SiClI on (010)-oriented NiSi with a mixed Ni/Si terminating layer (crystal axes chosen so that b < a < c)
functional: RPBE//rev-vdW-DF2
remark: the same calculation in rev-vdW-DF2 missed its lab check
formation energy referenced to gas-phase HCl, SiH4, HI and H2: -2.13 eV

hydrogen adatom on Si-terminated NbSi2(10-12) bearing 11.7 preadsorbed hydrogen atoms per square nanometre, slab area 1.53 × 10⁻¹⁴ cm² per cell
functional: RPBE//rev-vdW-DF2
remark: the same calculation in rev-vdW-DF2 missed its lab check on clean surfaces
formation energy referenced to gas-phase H2: 0.17 eV
ΔΔE_ads vs. clean surface (positive = weaker binding): 0.49 eV

CH2C(O)CC(CH)O adsorbed on O-precovered Ir(211) with 3.7 O atoms per nm², slab area 1.09 × 10⁻¹⁴ cm² per cell
functional: rev-vdW-DF2
remark: this method missed its lab check on clean surfaces
formation energy relative to CH4(g), H2O(g) and H2(g): 6.22 eV
ΔΔE_ads vs. clean surface (positive = weaker binding): 1.21 eV

O interstitial near the amorphous HfO2/amorphous InGaZn4O7 interface, 0.3 Å into the amorphous HfO2 from interface 2, bonded to 1 O at charge +2, bonded to 1 Hf + 1 In + 1 Zn at charge -2, Fermi level at the VBM of amorphous InGaZn4O7, against O2 molecules
functional: HISS
remark: one site in one model; includes a wider rearrangement of the stack; its depth differs with its charge; not checked against measurements
formation energy for a defect charge of +1: -1.29 eV

an O vacancy near the interface of SiO2 on the polar faces of Al0.25Ga0.75N, 5.8 Å into the amorphous SiO2 from interface 2, the N face, (000-1), of Al0.25Ga0.75N against SiO2, at a site bonded to 2 Si, Fermi level at the VBM of Al0.25Ga0.75N, against O2 molecules
functional: r2SCAN meta-GGA
remark: one site in one model; not checked against measurements
formation energy for a defect charge of 0: 5.43 eV

HCOO(ad) on a Ru(0001) slab preloaded with 2.5 acac ligands per nm², 1.59 nm² cell, acac: acetylacetonate
functional: r²SCAN+rVV10//rev-vdW-DF2
remark: the same calculation in rev-vdW-DF2 missed its lab check on clean surfaces
formation energy relative to H2O(g), CH4(g) and H2(g): 0.66 eV

CH3CHI adsorbed on Rh(111) precovered with 9.9 F per nm², 1.01 nm² cell
functional: rev-vdW-DF2
remark: this method missed its lab check on clean surfaces; an adsorbed state may be short-lived
formation energy relative to CH4(g), HI(g) and H2(g): 0.15 eV

V_O defect in the interface region of HfO2 on GaN(0001), a-HfO2/GaN(000-1) N-face, interface 2, 1.5 Å into the a-HfO2, site bonded to 3 Hf, EF = E_VBM(GaN), O2 molecule reference
functional: r2SCAN meta-GGA
remark: one site in one model; the defect moves or rebonds away from this site; not checked against measurements
formation energy for a defect charge of 0: 6.03 eV

vacancy on an O site near the interface of SiO2 with polar-face 4H-SiC (structure model 3), 0.8 Å into the amorphous SiO2 from interface 1, the Si face, (0001), of 4H-SiC against SiO2, at a site bonded to 2 Si, Fermi level at the VBM of 4H-SiC, against O2 molecules
functional: r2SCAN meta-GGA
remark: one site in one model; the carrier is trapped on other atoms nearby; not checked against measurements
formation energy for a defect charge of -1: 7.60 eV

B on Si's site near the interface of pseudomorphic Si0.75Ge0.25 on Si(001), 2.0 Å into the Si from interface 1, at a site bonded to 4 Si, Fermi level at the VBM of Si0.75Ge0.25, against α-rhombohedral B and Si
functional: r2SCAN meta-GGA
remark: one site in one model; not checked against measurements
formation energy for a defect charge of -1: 0.71 eV

interstitial H near the interface of Al2O3 on Si(001), 6.3 Å into the amorphous Al2O3 from interface 1, the upper (001) face of Si against Al2O3, bonded to 1 O at charge +1, bonded to 2 Al at charge -1, Fermi level at the VBM of Si, against H2 molecules
functional: HISS
remark: one site in one model; includes a wider rearrangement of the stack; not converged with the cell's size; not checked against measurements
formation energy for a defect charge of +1: -1.04 eV

OH adsorbed on the Mo(321) surface precovered with 2.7 × 10^14 CH2CHCH2/cm², slab area 1.11 × 10⁻¹⁴ cm² per cell
functional: RPBE//rev-vdW-DF2
remark: the same calculation in rev-vdW-DF2 missed its lab check on clean surfaces
formation energy referenced to gas-phase H2O and H2: -0.85 eV
ΔΔE_ads vs. clean surface (positive = weaker binding): 0.60 eV

SiBrI2* on Si-terminated HfSi(210) (cell axes b < c < a)
functional: r²SCAN+rVV10//rev-vdW-DF2
remark: the same calculation in rev-vdW-DF2 missed its lab check; some starts fell apart, so it may be short-lived
formation energy referenced to gas-phase HBr, SiH4, HI and H2: -4.66 eV

Al_Zr near the a-ZrO2/a-Al2O3 interface, 1.3 Å into the amorphous ZrO2 from interface 1, at a site bonded to 7 O, Fermi level at the VBM of amorphous ZrO2, against fcc Al and hcp Zr
functional: r2SCAN meta-GGA
remark: one site in one model; not converged with the cell's size; not checked against measurements
formation energy for a defect charge of +2: 2.69 eV
formation energy for a defect charge of +1: 2.97 eV
formation energy for a defect charge of 0: 4.43 eV

Ni(CH3N(CH3)CH2C(CH3)O)(dmap) adsorbed on Al/Ni-terminated NiAl(110) precovered with 4.9 Al(CH3) per nm², 1.64 nm² cell, dmap: 1-dimethylamino-2-propoxide
functional: optB88-vdW//rev-vdW-DF2
remark: the same calculation in rev-vdW-DF2 missed its lab check on clean surfaces; close to its periodic image, so may depend on the cell's size
E_form (ref. Ni(s), CH4(g), H2O(g), NH3(g), H2(g)): 8.83 eV
ΔΔE_ads vs. clean surface (positive = weaker binding): 1.77 eV

Ga_Hf near the a-HfO2/a-In3GaZn2O8 interface, 0.1 Å into the amorphous In3GaZn2O8 from interface 1, at a site bonded to 6 O, Fermi level at the VBM of amorphous In3GaZn2O8, against α-Ga and hcp Hf
functional: r2SCAN meta-GGA
remark: one site in one model; not checked against measurements
formation energy for a defect charge of +1: 6.32 eV
formation energy for a defect charge of 0: 6.88 eV
formation energy for a defect charge of -1: 7.07 eV

cyclo[CH(CH3)CH2N(CH3)2SiO] surface species on nickel (111)
functional: rev-vdW-DF2
remark: this method missed its lab check
E_f vs. CH4(g), NH3(g), SiH4(g), H2O(g) and H2(g): 1.58 eV

Ni(CH2CHCH2) adsorbed on Ni-terminated δ-Ni2Si(100) (axes b < a < c) precovered with 8.6 SiCl per nm², 1.05 nm² cell
functional: rev-vdW-DF2
remark: this method missed its lab check on clean surfaces; the layer rearranges into a lower form than its reference
formation energy referenced to solid Ni and gas-phase CH4 and H2: 3.86 eV

atomic Ti adsorbed on Al-terminated Al3Ti(110) precovered with 5.7 Al(CH3) per nm², 1.4 nm² cell
functional: RPBE//rev-vdW-DF2
remark: the same calculation in rev-vdW-DF2 missed its lab check on clean surfaces; the layer rearranges into a lower form than its reference; the search may have missed a lower arrangement of the layer
formation energy referenced to solid Ti: -0.13 eV
ΔΔE_ads vs. clean surface (positive = weaker binding): -0.81 eV

V_Ga close to the coherent Al0.25Ga0.75N/GaN(0001) heterointerface, Al0.25Ga0.75N strained to GaN, 1.0 Å into the Al0.25Ga0.75N from interface 2, the N face, (000-1), of GaN against Al0.25Ga0.75N, at a site bonded to 4 N, Fermi level at the VBM of GaN, against α-Ga
functional: HSE06 hybrid DFT
remark: one site in one model; a hybrid's energy for a metal is a doubtful reference; not checked against measurements
formation energy for a defect charge of 0: 7.87 eV
formation energy for a defect charge of -1: 9.22 eV
formation energy for a defect charge of -2: 10.97 eV
formation energy for a defect charge of -3: 13.11 eV

Ga vacancy near the Al2O3/In0.5Ga0.5As(110) interface, 5.0 Å into the In0.5Ga0.5As from interface 1, the upper (110) face of In0.5Ga0.5As against Al2O3, at a site bonded to 4 As, Fermi level at the VBM of In0.5Ga0.5As, against α-Ga
functional: HSE06 hybrid DFT
remark: one site in one model; not converged with the cell's size; a hybrid's energy for a metal is a doubtful reference; not checked against measurements
formation energy for a defect charge of -2: 3.80 eV

HfHCp(NH) adsorbed on Hf/N-terminated HfN(100)
functional: rev-vdW-DF2
remark: this method missed its lab check
E_form using solid Hf and CH4, NH3 and H2 gases as references: 1.89 eV

CH3CHCH adsorbate on Al/Cu-terminated θ-phase CuAl2(101)
functional: optB88-vdW//rev-vdW-DF2
remark: the same calculation in rev-vdW-DF2 missed its lab check
formation energy referenced to gas-phase CH4 and H2: 2.39 eV

an O vacancy near the interface of amorphous SiO2 on β-Ga2O3(-201), 1.7 Å into the β-Ga2O3 from interface 2, at a site bonded to 3 Ga, Fermi level at the VBM of β-Ga2O3, against O2 molecules
functional: HSE06 hybrid DFT
remark: one site in one model; includes a wider rearrangement of the stack; not checked against measurements
formation energy for a defect charge of +1: 0.92 eV

SiI2CH3 adsorbed on the Si/Ti termination of Ti5Si3(0001)
functional: r²SCAN+rVV10//rev-vdW-DF2
remark: the same calculation in rev-vdW-DF2 missed its lab check; run without spin, with rev-vdW-DF2's change with spin added; the program warned about an electronic state
formation energy referenced to gas-phase CH4, SiH4, HI and H2: -4.31 eV

H interstitial near the interface of pseudomorphic Al0.25Ga0.75As with GaAs(001), 5.7 Å into the GaAs from interface 1, bonded to 1 As + 1 Ga at charge +1, bonded to 1 Ga at charge -1, Fermi level at the VBM of GaAs, against H2 molecules
functional: HISS
remark: one site in one model; its depth differs with its charge; not checked against measurements
formation energy for a defect charge of -1: 2.70 eV

O vacancy with one H inside, in amorphous InSnO (cation ratio In:Sn = 9:1), mean over sites, EF = E_CBM, vs. ½O2 and ½H2
functional: r2SCAN meta-GGA
remark: a learned potential made the glass; not checked against measurements; some of its traps are shallow in r2SCAN, and may ionise in a larger cell
energy of formation for charge state +1: 2.46 eV

SiHCl2(ads) on (Co,Si)-terminated CoSi(100) with Cl preadsorbed at 8.5 nm⁻², slab area 1.17 × 10⁻¹⁴ cm² per cell
functional: optB88-vdW//rev-vdW-DF2
remark: the same calculation in rev-vdW-DF2 missed its lab check on clean surfaces; the surface itself rearranges
formation energy relative to HCl(g), SiH4(g) and H2(g): -0.95 eV

interstitial H in the HfSiO4/Si(001) interface region, 6.8 Å into the amorphous HfSiO4 from interface 1, the upper (001) face of Si against HfSiO4, bonded to 1 O at charge +1, bonded to 1 Hf at charge -1, Fermi level at the VBM of Si, against H2 molecules
functional: r2SCAN meta-GGA
remark: one site in one model; not checked against measurements
formation energy for a defect charge of +1: 0.03 eV
formation energy for a defect charge of -1: 1.24 eV

AlCl2 adsorbed on the Al/Ru termination of RuAl(110)
functional: rev-vdW-DF2
remark: this method missed its lab check
formation energy referenced to solid Al and gas-phase HCl and H2: -3.87 eV

CH3CCHCCH2 adsorbed on Al/Cu-terminated η2-CuAl(001) (axes b < c < a)
functional: rev-vdW-DF2
remark: this method missed its lab check
formation energy referenced to gas-phase CH4 and H2: 4.93 eV

cyclo[C(CHCH)CHCHCHCH]* on Al-terminated Ni2Al3(10-11)
functional: optB88-vdW//rev-vdW-DF2
remark: the same calculation in rev-vdW-DF2 missed its lab check
formation energy referenced to gas-phase CH4 and H2: 6.38 eV